Calculations on ErS₂ [P2₁/c] with r2SCAN meta-GGA yield a volume per atom of 19.5 Å^3/atom. With r2SCAN+U, we obtain for CeO₆SbTi [P312] a volume per atom of 13.4 Å^3/atom. Calculations on Br₆H₂Ir [C2/c] with r2SCAN+rVV10 yield a volume per atom of 25.4 Å^3/atom. With r2SCAN meta-GGA, we obtain for HNbRh₂Ru [P4/mmm] a volume per atom of 12.0 Å^3/atom. With r2SCAN meta-GGA, we obtain for AuSiV₆ [Pm3̄] a volume per atom of 13.6 Å^3/atom. Calculations on GeSe₅Sr₂Y [Cmc2₁] with r2SCAN+rVV10 yield a volume per atom of 27.2 Å^3/atom. With r2SCAN meta-GGA, we obtain for LaNi₂PSb [P4/nmm] a volume per atom of 17.9 Å^3/atom. Calculations on Ge₆La₂Mg [C2/m] with r2SCAN meta-GGA yield a volume per atom of 22.7 Å^3/atom. With r2SCAN meta-GGA, we obtain for Au₆In₂Pd [C2/m] a volume per atom of 17.9 Å^3/atom. With r2SCAN meta-GGA, we obtain for Ni5Cu3 [R-3m] a volume per atom of 10.8 Å^3/atom. With r2SCAN meta-GGA, we obtain for InPtSr [P6̄2m] a volume per atom of 24.4 Å^3/atom. With r2SCAN meta-GGA, we obtain for AgCa₆Si₂ [Immm] a volume per atom of 29.4 Å^3/atom.